First-principles data

compound & space group & case & functional & result \\
\hline
tellurium-I & - & Si interstitial defect & DD-RSH-CAM & nearest-neighbor Si-Te distance (charge state +2) 2.54 angstrom; nearest-neighbor Si-Te distance (charge state 0) 2.50 angstrom \\
2H-molybdenum ditelluride & P6₃/mmc, #194 & Si replacing Mo & HSE06 hybrid DFT & nearest-neighbor Si-Te distance (charge state -2) 2.60 angstrom; off-center distance of the Si dopant, charge state -2 0.91 angstrom \\